Simulation summary

Compound; Space group; System; Theory; Remark; Result
TaW3S7Te; P3m1; Br_S (site 4 of 7), 1/28 substitution; r2SCAN+D3(BJ); -; density of states N(E) averaged over approximately E_F ± 0.4 eV 0.274 states/eV per atom
In2GaBSb4; Pm; -; r2SCAN meta-GGA; -; "density of states N(E) averaged over approximately E_F ± 0.4 eV 0.110 states/eV per atom; energy of mixing ΔE_mix (reference states: InBSb2 and InGaSb2, both in space group P3m1) 0.679 meV per atom"
Sr4MgZn3; Pmm2; La substituting for Sr (next to 2 Mg and 5 Zn), 1 in 16; r2SCAN meta-GGA; -; density of states N(E) averaged over approximately E_F ± 0.4 eV 0.885 states/eV per atom
Fe3Pt4Cu; P4/mmm; -; r2SCAN meta-GGA; -; "density of states N(E) averaged over approximately E_F ± 0.4 eV 0.582 states/eV per atom; spin polarization near E_F -44.63 %; maximum local spin moment 3.213 Bohr magnetons"
diamond-cubic Ge; Fd-3m; Be substituting for Ge, 1 in 32; DFT (PBEsol); -; density of states N(E) averaged over approximately E_F ± 0.4 eV 0.190 states/eV per atom
Nb2W3Si3C8; P3m1; In substituting for Nb (site 1 of 2), 25% In; HSE06 hybrid DFT; -; density of states N(E) averaged over approximately E_F ± 0.4 eV 0.307 states/eV per atom
La2YPt2; P4/mbm; -; vdW-DF-cx; -; density of states N(E) averaged over approximately E_F ± 0.4 eV 0.959 states/eV per atom
Sc4Ni2GaGe4; C2/m; -; r2SCAN meta-GGA; -; "density of states N(E) averaged over approximately E_F ± 0.4 eV 0.435 states/eV per atom; isotropic shear modulus μ (Hill approximation) 65.17 GPa; Young's modulus E in the Hill approximation 163.6 GPa; Voigt-Reuss-Hill Poisson ratio ν_VRH 0.255; polycrystalline longitudinal elastic wave velocity v_l 5.775 km/s; polycrystalline shear wave velocity 3.312 km/s"
Hf3Zn3N; Fd-3m; Fe substituting for Zn (6-fold site), 1 in 12; TM; -; "density of states N(E) averaged over approximately E_F ± 0.4 eV 0.623 states/eV per atom; spin polarization near E_F -8.00 %; M_tot per cell 1.13 Bohr magnetons; maximum local spin moment 2.104 Bohr magnetons"
Zr2S3; R-3; Sc_Zr (site 2 of 3), 1/16 substitution; AM05; -; density of states N(E) averaged over approximately E_F ± 0.4 eV 0.445 states/eV per atom
ScRh2Pt; P4/mmm; Hf_Sc, 1/8 substitution; HSE06 hybrid DFT; -; density of states N(E) averaged over approximately E_F ± 0.4 eV 0.582 states/eV per atom
Nb3Ru4Ga; R-3m; -; M11-L; -; density of states N(E) averaged over approximately E_F ± 0.4 eV 0.677 states/eV per atom
KCu4S3; P4/mmm; Ba_K, 1/4 substitution; r2SCAN meta-GGA; -; density of states N(E) averaged over approximately E_F ± 0.4 eV 0.437 states/eV per atom
Ti2IrPtCu2Al2; P-4m2; neutral Pt vacancy, 32-atom cell; SOGGA11; -; density of states N(E) averaged over approximately E_F ± 0.4 eV 0.596 states/eV per atom
CoPdAu2In; P3m1; neutral In_Au (11-fold site), 30-atom host supercell; vdW-DF-C09; -; "density of states N(E) averaged over approximately E_F ± 0.4 eV 1.029 states/eV per atom; spin polarization near E_F -1.05 %; M_tot per cell 0.353 Bohr magnetons; maximum local spin moment 1.858 Bohr magnetons"
TiMo2Si2C5; P3m1; -; HSE06 hybrid DFT; -; density of states N(E) averaged over approximately E_F ± 0.4 eV 0.359 states/eV per atom
SrMgPd2Ga; I-4m2; Al_Ga, 1/5 substitution; HSE06 hybrid DFT; -; density of states N(E) averaged over approximately E_F ± 0.4 eV 0.392 states/eV per atom
Sr3Al2Sn4; C2/m; -; WC; -; density of states N(E) averaged over approximately E_F ± 0.4 eV 0.226 states/eV per atom
Hf5S8; R-3m; Se_S (3-fold site), 1/16 substitution; vdW-DF-C09; -; density of states N(E) averaged over approximately E_F ± 0.4 eV 0.322 states/eV per atom
Sc4SiS3; I4/mmm; P_S (site 1 of 2), 1/12 substitution; HSE06 hybrid DFT; -; density of states N(E) averaged over approximately E_F ± 0.4 eV 0.276 states/eV per atom
Sc3NiAu2; P-3m1; -; r2SCAN meta-GGA; -; density of states N(E) averaged over approximately E_F ± 0.4 eV 0.688 states/eV per atom
NiCu3; R-3m; Au_Cu (site 3 of 4), with 16.7% gold; vdW-DF-cx; -; density of states N(E) averaged over approximately E_F ± 0.4 eV 0.708 states/eV per atom
Hf2NbAl; Cmcm; neutral Nb_Hf, 32-atom host supercell; SOGGA11; -; density of states N(E) averaged over approximately E_F ± 0.4 eV 0.928 states/eV per atom
Ti2Ni; Fd-3m; Ag_Ti (6-fold site), 1/16 substitution; r2SCAN+rVV10; -; density of states N(E) averaged over approximately E_F ± 0.4 eV 1.231 states/eV per atom
Sc3In5; Cmmm; -; r2SCAN+SOC; -; density of states N(E) averaged over approximately E_F ± 0.4 eV 0.571 states/eV per atom
BaSrCaRuO6; F-43m; -; HSEsol; not the ground state; "density of states N(E) averaged over approximately E_F ± 0.4 eV 0.282 states/eV per atom; spin polarization near E_F 99.85 %; maximum local spin moment 1.247 Bohr magnetons"
Hf3AlN; Cmcm; -; r2SCAN meta-GGA; -; density of states N(E) averaged over approximately E_F ± 0.4 eV 0.459 states/eV per atom
NaCl-type InAs; -; Si_In, with 25% silicon; PBEsol+D3(BJ); -; density of states N(E) averaged over approximately E_F ± 0.4 eV 0.439 states/eV per atom
Hf2SnSb3; P-4m2; -; r2SCAN-L; -; density of states N(E) averaged over approximately E_F ± 0.4 eV 0.354 states/eV per atom
NbVMo6; P4/mmm; -; HSE06 hybrid DFT; -; density of states N(E) averaged over approximately E_F ± 0.4 eV 0.414 states/eV per atom
ordered YTe0.5Se0.5; P4mm; I_Te, 1/8 substitution; r2SCAN+SOC; -; density of states N(E) averaged over approximately E_F ± 0.4 eV 0.477 states/eV per atom
TaIrNiZn; I-4m2; Fe_Ir, 1/8 substitution; r2SCAN+rVV10; -; density of states N(E) averaged over approximately E_F ± 0.4 eV 0.376 states/eV per atom